PBEsol on r²SCAN geometries run on SiC (F-43m), coherent twin boundary on (111), a rotation twin, under 3% tensile strain along the plane's normal, counting the work against that constant stress finished: electron potential-energy step across the fault, towards the cation face = 0.087 eV